Simulation summary

PBEsol run on WRh2Al (P4/mmm) finished: Voigt–Reuss–Hill shear modulus = 148.9 GPa, E_VRH = 375.6 GPa, C11 = 508.6 GPa, C12 = 108.2 GPa, C13 = 188.7 GPa, C33 = 376.0 GPa
r2SCAN run on MgZnTe2 (I-42d), +0.5% biaxial strain in the (110) plane finished: volume = 31.3 Å³ per atom
r2SCAN-L run on LuGeBi (Cmcm, orthorhombic) finished: volume = 24.7 Å³ per atom
mBEEF run on Sn7PbO12 (P1, triclinic) (remark: doubtful: it includes the strain energy of another functional's geometry) finished: ΔEf = -1.43 eV per atom
PBEsol run on Fr2LiScBr2Cl4 (I4/mmm, tetragonal) finished: C13 = 15.52 GPa, C33 = 38.86 GPa, C44 = 13.71 GPa, ν (Hill average) = 0.288, isotropic aggregate VP = 2.811 km/s, transverse wave speed cT in a polycrystalline solid = 1.535 km/s
rSCAN run on TaNbAgNi (P4mm, tetragonal) finished: density of states within about 0.2 eV of the Fermi energy = 0.736 states/eV per atom, mean Fermi velocity ⟨vF⟩ = 2.938 10⁵ m/s
HSE06 run on CuNiGe3O8 (Cm, monoclinic), -1.5% biaxial strain in the (100) plane finished: calculated band-gap energy = 3.59 eV
PBEsol run on Ba4O3 (P-43m, cubic) (remark: doubtful: the gap is so narrow that the bands may be inverted) finished: harmonic average of the effective mass of holes over crystal directions = 0.495 m0